Computed values

With r2SCAN+rVV10, we obtain for the reaction Al* + 3 CH3SH(g) → Al vacancy holding 3 H + Al(SCH3)3(g) at a top Al atom (originally bonded to 3 O) on clean α-Al₂O₃(0001) (simulation cell with a 1.37 nm² cross-section parallel to the surface) (remark: this method missed its lab check on which materials etch) a net reaction energy per atom removed of 0.25 eV.